Computed values

We ran PBEsol on CoPtFeMn [Imm2] and found that its longest distance from Co to its first shell of neighbours is 2.605 Å.

We ran HSE06 on BSe (boron monoselenide) [P63/mmc] and found that its calculated band gap is 0.00 eV.

We ran MACE-MPA-0 (machine-learned potential) on Pt6CrV [P4/mmm] and found that its shear modulus (Hill average) is 109.7 GPa, its Young's modulus (Hill average) is 287.5 GPa, its elastic constant C11 is 404.5 GPa, its elastic constant C12 is 152.5 GPa, its elastic constant C13 is 198.8 GPa and its elastic constant C33 is 372.5 GPa.

We ran HSE06 on Cu2USr2S5 [C2/m] (+2% uniaxial strain along [001]) and found that its calculated band gap is 1.50 eV.